Computed values

Formula & Space group & System & Functional & Result \\
\hline
hexagonal Ba3RuN3 (0001) surface & P63/m, no. 176 & t_film = 5.5 Å & HSE06 & density of states N(E) averaged over approximately E_F ± 0.2 eV 1.031 states/eV per atom \\
WSb2S & C2/m & (110) surface, 15.6 Å film & N12 & density of states N(E) averaged over approximately E_F ± 0.2 eV 0.294 states/eV per atom \\
Zr6RhSn & Pm-3 & Pt substituting for Rh, 1 in 4 & r2SCAN & substitution energy E_sub -1.17 eV \\
CuBiSeTe & - & Se(Te)[0] defect in a sheet, 32-atom simulation cell, with respect to the elemental phases & r2SCAN & E_form -0.28 eV \\